compound & space group & functional & result \\
\hline
orthorhombic Ti$_{4}$Ta$_{4}$SiGe$_{3}$ & #38 & DFT (PBEsol) & lowest zone-center optical phonon frequency (negative if imaginary) -47.16 cm⁻¹ \\
tetragonal Ti$_{2}$Ru$_{3}$RhAl$_{2}$ intermetallic & #119 & DFT (r2SCAN) & ρ(300 K) 17.7 micro-ohm cm \\